First-principles data

compound, symmetry, system, method, remark, result
monoclinic HfO2, "P21/c, No. 14", "fluorine dopant on an oxygen site adjacent to an indium dopant on a hafnium site, most stable geometry for each charge state", HSEsol, not checked against measurements, "relaxation volume (charge +1, Fermi level at the valence band top) 2.4 Å³; relaxation volume (charge +1, Fermi level at the conduction band bottom) 4.2 Å³"
ZnO, -, "tin dopant on a zinc site adjacent to an oxygen vacancy, most stable geometry for each charge state", r2SCAN meta-GGA, not checked against measurements, "relaxation volume (charge +2, Fermi level at the valence band top) 10.7 Å³; relaxation volume (charge +2, Fermi level at the conduction band bottom) 14.0 Å³; slope of the formation energy with tensile biaxial strain in the (001) plane (charge +2, Fermi level at the valence band top) -126 meV/%; slope of the formation energy with tensile strain under uniaxial stress along [100] (charge +2, Fermi level at the valence band top, minimum over orientations) -38 meV/%; slope of the formation energy with tensile strain under uniaxial stress along [100] (charge +2, Fermi level at the valence band top, maximum over orientations) -31 meV/%"
α-Al2O3, R-3c, "C on O's site next to F on O's site, in its lowest form at each charge", HSE06 hybrid DFT, the pair may not be bound; not checked against measurements, "relaxation volume (charge +2, Fermi level at the valence band top) 8.1 Å³; relaxation volume (charge +2, Fermi level at the conduction band bottom) 24.6 Å³"
4H-SiC, -, "antisite carbon on the silicon sublattice adjacent to antisite carbon on the silicon sublattice, most stable geometry for each charge state", HSE06 hybrid DFT, not checked against measurements, "relaxation volume (charge +2, Fermi level at the valence band top) -15.2 Å³; relaxation volume (charge +2, Fermi level at the conduction band bottom) -14.4 Å³; slope of the formation energy with tensile biaxial strain in the (001) plane (charge +2, Fermi level at the valence band top) 297 meV/%; slope of the formation energy with tensile strain under uniaxial stress along [100] (charge +2, Fermi level at the valence band top, minimum over orientations) 20 meV/%; slope of the formation energy with tensile strain under uniaxial stress along [100] (charge +2, Fermi level at the valence band top, maximum over orientations) 195 meV/%"
wurtzite GaN, P63mc, "Ca on Ga's site next to Cd on Ga's site, in its lowest form at each charge", HSEsol, the spin is unsure; not checked against measurements, "relaxation volume (charge +1, Fermi level at the valence band top) 19.1 Å³; relaxation volume (charge +1, Fermi level at the conduction band bottom) 25.0 Å³; slope of the formation energy with tensile biaxial strain in the (001) plane (charge +1, Fermi level at the valence band top) -444 meV/%; slope of the formation energy with tensile strain under uniaxial stress along [100] (charge +1, Fermi level at the valence band top, minimum over orientations) -172 meV/%; slope of the formation energy with tensile strain under uniaxial stress along [100] (charge +1, Fermi level at the valence band top, maximum over orientations) -109 meV/%"
Ge, -, "substitutional phosphorus adjacent to substitutional sulfur, most stable geometry for each charge state", DD-r2SCAN, -, "relaxation volume (charge +1, Fermi level at the valence band top) 1.2 Å³; relaxation volume (charge +1, Fermi level at the conduction band bottom) 9.0 Å³; slope of the formation energy with tensile biaxial strain in the (001) plane (charge +1, Fermi level at the valence band top) -7 meV/%; slope of the formation energy with tensile strain under uniaxial stress along [110] (charge +1, Fermi level at the valence band top, minimum over orientations) -65 meV/%; slope of the formation energy with tensile strain under uniaxial stress along [110] (charge +1, Fermi level at the valence band top, maximum over orientations) 58 meV/%"
AlN, -, "calcium dopant on an aluminum site adjacent to a germanium dopant on an aluminum site, most stable geometry for each charge state", r2SCAN meta-GGA, not checked against measurements, "relaxation volume (charge 0) 12.8 Å³; slope of the formation energy with tensile biaxial strain in the (001) plane (charge 0) -291 meV/%; slope of the formation energy with tensile strain under uniaxial stress along [100] (charge 0, minimum over orientations) -114 meV/%; slope of the formation energy with tensile strain under uniaxial stress along [100] (charge 0, maximum over orientations) -99 meV/%"